{"compound": "MnFe4Co2Pd", "space_group": "P42/mmc", "method": "PBEsol+DMFT", "largest lasting moment of a d shell in the paramagnet [μB]": 3.310, "largest instantaneous moment of a d shell [μB]": 3.538}
{"compound": "LiMnBiO", "space_group": "Pmma", "method": "PBEsol+DMFT", "largest lasting moment of a d shell in the paramagnet [μB]": 4.103, "largest instantaneous moment of a d shell [μB]": 4.219}
{"compound": "PdCu4Ag", "space_group": "F-43m", "method": "PBEsol+DMFT", "largest lasting moment of a d shell in the paramagnet [μB]": 0.012, "largest instantaneous moment of a d shell [μB]": 0.581, "mass enhancement of the quasiparticles": 1.005}
{"compound": "MgMnO3", "space_group": "#63", "system": "using the MgVO3 cell parameters", "method": "PBEsol+DMFT", "largest lasting moment of a d shell in the paramagnet [μB]": 2.852, "largest instantaneous moment of a d shell [μB]": 3.056}